First-principles data

At the vdW-DF2 level, AlMe2(OiPr) adsorbed on bare TiN(111), ending in Ti (coverage 1.08 per nm², intact) (remark: the program warned about an electronic state; may include a change of the slab's magnetic state; at best metastable, as a reacted form is lower in r2SCAN+rVV10) shows a shortest bond from adsorbate Al to surface Ti of 2.68 Å.